Simulation summary

[HSE06 ΔSCF on r2SCAN+rVV10 geometries] dimerized Si(100) (2×1) fully covered by OH/H pairs, one per dimer, with the OH groups in line along one side of the row, C atom (in C3HCoNO4; bonded to O and Co; one of 3 alike) of reacted Co(CO)3(NO) (turned into C3HCoNO4 (with H from the slab, on Si)), 0.85 nm⁻² coverage (remark: not checked against measurements; the surface is metastable, as it has a lower form; other products may be lower; less sure, as electrons probably drifted into a level that the hole pulls down): core-level C 1s binding-energy shift (relative to C bonded to O and Co in gaseous Co(CO)3(NO)) = -2.35 eV
[PBEsol ΔSCF on r2SCAN+rVV10 geometries] OH-terminated α-cristobalite SiO₂(101) bearing 4.9 single Si–OH groups per square nanometer, C atom (bonded to 2 H, O and C; one of 4 alike) of intact adsorbed Ti(OEt)4, 0.61 nm⁻² coverage (remark: not checked against measurements): core-level C 1s binding-energy shift (relative to C bonded to 2 H, O and C in gaseous Ti(OEt)4) = -0.42 eV
[r2SCAN ΔSCF on r2SCAN+rVV10 geometries] bare amorphous Al2O3, C atom (in CH3O; bonded to 3 H and O) of reacted MeOH (split into CH3O (on Al) and H (on O)), coverage 0.90 per nm² (remark: not checked against measurements; one small patch, and a learned potential made the glass; other products may be lower): core-level C 1s binding-energy shift (relative to C bonded to 3 H and O in gaseous MeOH) = -0.74 eV, initial-state part of the C 1s shift (relative to C bonded to 3 H and O in gaseous MeOH) = 0.32 eV, final-state (screening) part of the C 1s shift (relative to C bonded to 3 H and O in gaseous MeOH) = -1.06 eV
[PBEsol ΔSCF on r2SCAN+rVV10 geometries] hydroxylated monoclinic HfO2(-111), with 2.3 terminal OH and 2.3 bridging OH per nm², C atom (in C6H17HfN3; bonded to 2 H, N and Hf) of the adsorbed product of the step O-Hf(NMe2)3* + O → O-Hf(NMe2)2(NMeCH2)* + OH (earlier: Hf(NMe2)4 binds at O-H and loses NMe2 as HNMe2), coverage 0.76 per nm² (remark: not checked against measurements; the product may have lower forms; less sure, as electrons probably drifted into a level that the hole pulls down; about the mean of a spin-split line): core-level C 1s binding-energy shift (relative to C bonded to 3 H and N in gaseous Hf(NMe2)4, a mean over 8 such atoms) = -1.33 eV
[r2SCAN ΔSCF on r2SCAN+rVV10 geometries] Ru(0001) surface with a monolayer of hydrogen adsorbed at fcc hollow sites, C atom (bonded to 3 H and N; one of 8 alike) of intact adsorbed Zr(NMe2)4, 0.99 nm⁻² coverage (remark: not checked against measurements; partly dissociated, with a bond stretched by over 18%; a bond of the surface opens): core-level C 1s binding-energy shift (relative to C bonded to 3 H and N in gaseous Zr(NMe2)4, a mean over 8 such atoms, after adding the adsorbate-free surface's work function) = -0.63 eV, initial-state part of the C 1s shift (relative to C bonded to 3 H and N in gaseous Zr(NMe2)4, a mean over 8 such atoms, after adding the adsorbate-free surface's work function) = 1.00 eV, final-state (screening) part of the C 1s shift (relative to C bonded to 3 H and N in gaseous Zr(NMe2)4, a mean over 8 such atoms, after adding the adsorbate-free surface's work function) = -1.63 eV
[PBEsol ΔSCF on r2SCAN+rVV10 geometries] OH- and NH-covered beta-phase Si₃N₄(0001) (6.0 and 6.0 per nm², respectively), C atom (bonded to 3 H and Al; one of 2 alike) of intact adsorbed AlMe2Cl, 0.67 nm⁻² coverage (remark: not checked against measurements; the surface is metastable, as it has a lower form; a bond of the surface opens): core-level C 1s binding-energy shift (relative to C bonded to 3 H and Al in gaseous AlMe2Cl) = -1.96 eV
[r2SCAN ΔSCF on HSE06 geometries] SiO₂-covered 4H-SiC(11̄00), C atom (bonded to 4 Si at 1.86 to 1.90 Å; 2.3 Å from the defect's centre; 3.7 Å into the 4H-SiC from the interface) at interstitial H (charge -1; 5.5 Å into the 4H-SiC from the interface) in a stack (remark: atoms' shifts narrowly missed their lab check; one small model of the interface): core-level C 1s binding-energy shift (relative to the mean line inside the 4H-SiC without the defect) = -0.66 eV